Simulation summary

Crystal & Method & Remark & Formation energy referenced to gas-phase HI, SiH4, CH4 and H2 [eV] \\
\hline
adsorbed cyclo[CH(SiI2)CHCHCHCH] on the Si-terminated NbSi2(10-12) surface & optB88-vdW//rev-vdW-DF2 & the same calculation in rev-vdW-DF2 missed its lab check; a bond is so stretched that an adsorbate may be little more than its pieces; some starts fell apart, so it may be short-lived & 2.32 \\